Computed values

Formula; System; Theory; Remark; Zero-point correction to the activation barrier (from the adsorbed state) [eV]; Zero-point correction to the transition-state energy (relative to the separated reactants) [eV]; Zero-point correction to the adsorption energy before reaction [eV]; Zero-point correction to the reaction energy (from the separated reactants to the product) [eV]
clean Si(001)-2×1; reaction Ge2H6(g) → Ge2H5* + H* (dissociative adsorption) at the two atoms of one dimer (bare Si and bare Si), 2.36 nm² cell; r2SCAN+rVV10; -; -0.04; -0.03; 0.01; 0.03
OH-terminated amorphous SiO2 (4.1 OH nm⁻²); "etch step (*O)2SiF2 + CF4(g) → (*O)SiF3 + *OCF3 (CF4 breaking the Si-O back bond; once the site has reacted with 1 HF), at the Si that starts bonded to F at 1.57, F at 1.58, O at 1.60 and O at 1.61 Å, whose 1.61 Å bond breaks, 1.45 nm² cell"; r2SCAN+rVV10; "one patch of a glass that a learned potential made; one site of one small amorphous model; the surface is metastable, as it has a lower form"; -0.01; 0.01; 0.02; 0.01